With ωB97M-V//ωB97X-D3(BJ), we obtain for gaseous PHEt (name: ethylhydridophosphorus) a contribution of phosphorus 3p atomic orbitals to the molecular orbital holding the excess electron in the relaxed anion of 93 % and a root-mean-square radius of the excess electron's orbital at the optimized anion geometry of 1.8 Å.
Calculations on gaseous P4 (name: tetraphosphorus) with ωB97M-V//ωB97X-D3(BJ) yield a contribution of phosphorus 3p atomic orbitals to the molecular orbital holding the excess electron in the relaxed anion of 93 % and a root-mean-square radius of the excess electron's orbital at the optimized anion geometry of 2.4 Å.
With ωB97M-V//ωB97X-D3(BJ), we obtain for gaseous AuMe(PF3) (name: methyl(trifluorophosphine)gold) a contribution of phosphorus 3p atomic orbitals to the molecular orbital holding the excess electron in the relaxed anion of 60 %, a contribution of fluorine 2p atomic orbitals to the molecular orbital holding the excess electron in the relaxed anion of 22 %, a contribution of carbon 2p atomic orbitals to the molecular orbital holding the excess electron in the relaxed anion of 5 %, a contribution of phosphorus 3s atomic orbitals to the molecular orbital holding the excess electron in the relaxed anion of 5 % and a root-mean-square radius of the excess electron's orbital at the optimized anion geometry of 1.9 Å.
Calculations on gaseous PI3 (name: phosphorus triiodide) with ωB97M-V//ωB97X-D3(BJ) yield a contribution of phosphorus 3p atomic orbitals to the molecular orbital holding the excess electron in the relaxed anion of 49 %, a contribution of iodine 5p atomic orbitals to the molecular orbital holding the excess electron in the relaxed anion of 45 % and a root-mean-square radius of the excess electron's orbital at the optimized anion geometry of 2.4 Å.
With ωB97M-V//ωB97X-D3(BJ), we obtain for gaseous Pt(PF3)3 (name: tris(trifluorophosphine)platinum) a contribution of phosphorus 3p atomic orbitals to the molecular orbital holding the excess electron in the relaxed anion of 61 %, a contribution of fluorine 2p atomic orbitals to the molecular orbital holding the excess electron in the relaxed anion of 11 %, a fraction of the excess-electron orbital not spanned by the occupied free-atom shells at the anion equilibrium geometry of 25 % and a root-mean-square radius of the excess electron's orbital at the optimized anion geometry of 2.3 Å.
Calculations on gaseous P(OMe) (name: methoxophosphorus) with ωB97M-V//ωB97X-D3(BJ) yield a contribution of phosphorus 3p atomic orbitals to the molecular orbital holding the excess electron in the relaxed anion of 92 % and a root-mean-square radius of the excess electron's orbital at the optimized anion geometry of 1.8 Å.
With ωB97M-V//ωB97X-D3(BJ), we obtain for gaseous PCl2(OEt) (name: dichloro(ethoxy)phosphine) a contribution of phosphorus 3p atomic orbitals to the molecular orbital holding the excess electron in the relaxed anion of 69 %, a contribution of chlorine 3p atomic orbitals to the molecular orbital holding the excess electron in the relaxed anion of 21 %, a contribution of oxygen 2p atomic orbitals to the molecular orbital holding the excess electron in the relaxed anion of 4 % and a root-mean-square radius of the excess electron's orbital at the optimized anion geometry of 1.8 Å.
With ωB97M-V//ωB97X-D3(BJ), we obtain for gaseous P(NH2)2 (name: diamidophosphorus) a contribution of phosphorus 3p atomic orbitals to the molecular orbital holding the excess electron in the relaxed anion of 93 %, a contribution of hydrogen 1s atomic orbitals to the molecular orbital holding the excess electron in the relaxed anion of 5 % and a root-mean-square radius of the excess electron's orbital at the optimized anion geometry of 1.7 Å.